| Crystal | Symmetry | System | Method | Result |
|---|---|---|---|---|
| ErMnCo4 | F-43m, no. 216 | - | PBEsol | net magnetization 2.03 μB per atom |
| Sc2CuRu | P4/mmm, no. 123 | - | PET-OMAD-S (machine-learned potential) | transverse acoustic velocity vT in polycrystalline form 2.794 km/s; θD^el 368.2 K |
| Sn6SiO8 | F-43m, no. 216 | - | r2SCAN+D3(BJ)-ATM | one-third of the trace of the high-frequency dielectric tensor 5.019; double refraction (ne − no) 0.000 |
| NaBa4CuC2O10 | I-42m, no. 121 | at a pressure of 6 GPa | r²SCAN | V/N 13.6 Å³/atom |